Simulation summary

r2SCAN+U+rVV10 gives CsYCrCl₆ (C2, monoclinic) an average volume of cesium atoms by Bader partitioning of 39.0 Å^3, an average volume of yttrium atoms by Bader partitioning of 14.0 Å^3, an average volume of chromium atoms by Bader partitioning of 11.8 Å^3 and an average volume of chlorine atoms by Bader partitioning of 33.5 Å^3. r²SCAN predicts that Sc4SiAsS2 (P2/m) has an average volume of scandium atoms by Bader partitioning of 11.0 Å^3, an average volume of silicon atoms by Bader partitioning of 28.8 Å^3, an average volume of arsenic atoms by Bader partitioning of 28.8 Å^3 and an average volume of sulfur atoms by Bader partitioning of 26.1 Å^3. r²SCAN gives NaAgSe (Pnma, orthorhombic) an average volume of sodium atoms by Bader partitioning of 9.4 Å^3, an average volume of silver atoms by Bader partitioning of 21.9 Å^3 and an average volume of selenium atoms by Bader partitioning of 32.6 Å^3. r²SCAN gives BaFeIrAs₂ (I-4m2, tetragonal) an average volume of barium atoms by Bader partitioning of 26.2 Å^3, an average volume of iron atoms by Bader partitioning of 12.2 Å^3, an average volume of iridium atoms by Bader partitioning of 22.0 Å^3 and an average volume of arsenic atoms by Bader partitioning of 23.1 Å^3. r²SCAN predicts that MgIrGe (Pnma, orthorhombic) has an average volume of magnesium atoms by Bader partitioning of 5.8 Å^3, an average volume of iridium atoms by Bader partitioning of 25.7 Å^3 and an average volume of germanium atoms by Bader partitioning of 17.5 Å^3. r2SCAN+U predicts that HgNiPuO₆ (C2/c, monoclinic) has an average volume of mercury atoms by Bader partitioning of 20.4 Å^3, an average volume of nickel atoms by Bader partitioning of 7.9 Å^3, an average volume of plutonium atoms by Bader partitioning of 13.3 Å^3 and an average volume of oxygen atoms by Bader partitioning of 13.8 Å^3. r²SCAN predicts that TiPd2Al3 (P4/mmm) has an average volume of titanium atoms by Bader partitioning of 13.3 Å^3, an average volume of palladium atoms by Bader partitioning of 21.9 Å^3 and an average volume of aluminum atoms by Bader partitioning of 10.7 Å^3. r2SCAN+rVV10 gives PbN₂Cl₂ (C2/m, monoclinic) an average volume of lead atoms by Bader partitioning of 24.4 Å^3, an average volume of nitrogen atoms by Bader partitioning of 19.0 Å^3 and an average volume of chlorine atoms by Bader partitioning of 33.6 Å^3. r²SCAN gives Pd₃Bi₂Sb (Cmcm, orthorhombic) an average volume of palladium atoms by Bader partitioning of 19.3 Å^3, an average volume of bismuth atoms by Bader partitioning of 25.3 Å^3 and an average volume of antimony atoms by Bader partitioning of 23.1 Å^3. r²SCAN gives Na₂ZnPH (P2₁/m, monoclinic) an average volume of sodium atoms by Bader partitioning of 9.8 Å^3, an average volume of zinc atoms by Bader partitioning of 14.8 Å^3, an average volume of phosphorus atoms by Bader partitioning of 35.1 Å^3 and an average volume of hydrogen atoms by Bader partitioning of 15.1 Å^3. r²SCAN gives TiMnSi (Pnma, orthorhombic) an average volume of titanium atoms by Bader partitioning of 10.6 Å^3, an average volume of manganese atoms by Bader partitioning of 13.2 Å^3 and an average volume of silicon atoms by Bader partitioning of 18.7 Å^3. r2SCAN+rVV10 gives LiCe₂Br₈ (C2/m, monoclinic) an average volume of lithium atoms by Bader partitioning of 3.8 Å^3, an average volume of cerium atoms by Bader partitioning of 19.3 Å^3 and an average volume of bromine atoms by Bader partitioning of 34.8 Å^3. r²SCAN gives Ba₂Cu₁₂Zn₅ (R-3m, rhombohedral) an average volume of barium atoms by Bader partitioning of 23.4 Å^3, an average volume of copper atoms by Bader partitioning of 15.0 Å^3 and an average volume of zinc atoms by Bader partitioning of 13.5 Å^3. r²SCAN predicts that ZrCu₆Zn₆ (Immm, orthorhombic) has an average volume of zirconium atoms by Bader partitioning of 15.1 Å^3, an average volume of copper atoms by Bader partitioning of 12.8 Å^3 and an average volume of zinc atoms by Bader partitioning of 13.7 Å^3. r2SCAN+rVV10 predicts that Ca6Ge2NS (P21/c) has an average volume of calcium atoms by Bader partitioning of 15.2 Å^3, an average volume of germanium atoms by Bader partitioning of 51.8 Å^3, an average volume of nitrogen atoms by Bader partitioning of 20.6 Å^3 and an average volume of sulfur atoms by Bader partitioning of 31.4 Å^3. r²SCAN gives ZrTiSi₂ (Pmn2₁, orthorhombic) an average volume of zirconium atoms by Bader partitioning of 14.7 Å^3, an average volume of titanium atoms by Bader partitioning of 11.0 Å^3 and an average volume of silicon atoms by Bader partitioning of 19.6 Å^3.